First-principles data

Within r²SCAN+U, cubic Ni6 O8 Pd1 in Fm-3m is found to have a nickel 3d occupation number per atom of 8.2, a barycentre of the filled part of the Ni 3d band referenced to the valence band edge Ev of -2.64 eV, a palladium 4d occupation number per atom of 7.9, a barycentre of the filled part of the Pd 4d band referenced to the valence band edge Ev of -3.73 eV, an oxygen 2p occupation number per atom of 5.1 and a barycentre of the filled part of the O 2p band referenced to the valence band edge Ev of -3.19 eV.
Within r²SCAN, hexagonal C2 P1 S1 V4 in P-6m2 is found to have a Drude plasma energy ħΩ_p of 3.99 eV, a square root of the mean-square Fermi velocity of 3.55 ×10⁵ m/s, a product of resistivity and mean free path of 11.5 ×10⁻¹⁶ Ω m², a smallest intraband plasma frequency of 3.87 eV, a maximum plasma frequency of 4.05 eV and a product of bulk resistivity and mean free path (ρ0λ) along the optimal axis of 11.0 ×10⁻¹⁶ Ω m².
Within r²SCAN+U, rhombohedral O6 V1 Y3 in R-3 is found to have a width of the fully spin-polarized energy window below the VBM of 2.19 eV and a CBM offset between the two spin channels of 1.08 eV.
Within r²SCAN, monoclinic Cu1 Pb1 Pu1 S3 in P21/m is found to have a Bader volume averaged over Pb sites of 24.8 Å^3, a Bader volume averaged over Cu sites of 13.0 Å^3, a Bader volume averaged over Pu sites of 19.9 Å^3 and a Bader volume averaged over S sites of 26.3 Å^3.